According to r2SCAN with HSE06 band edges, a vacant Ta site (Va$_\text{Ta}$) in Aurivillius-phase calcium bismuth tantalate (Cmc2$_1$) (optimal growth conditions for forming the defect) has a defect formation energy ΔH$_D$,q (q = +3, E$_F$ = E$_V$) of 3.20 eV, a defect formation energy ΔH$_D$,q (q = +2, E$_F$ = E$_V$) of 4.17 eV, a defect formation energy ΔH$_D$,q (q = 0, E$_F$ = E$_V$) of 6.09 eV, a defect formation energy ΔH$_D$,q (q = -1, E$_F$ = E$_V$) of 7.41 eV, a defect formation energy ΔH$_D$,q (q = -2, E$_F$ = E$_V$) of 9.02 eV and a defect formation energy ΔH$_D$,q (q = -5, E$_F$ = E$_V$) of 14.50 eV.